crystal  symmetry  system  functional  remark  energy of substitution [eV]
GeBi4Te7  #164  Ni at the Bi position (site 2 of 2), 1 in every 12 substituted  MACE-MPA-0 (machine-learned potential)  doubtful: it includes the strain energy of another functional's geometry  1.16
fluorite-type PtSn2  -  Sb at the Sn position, 1 in every 16 substituted  DFT (r2SCAN)  -  0.47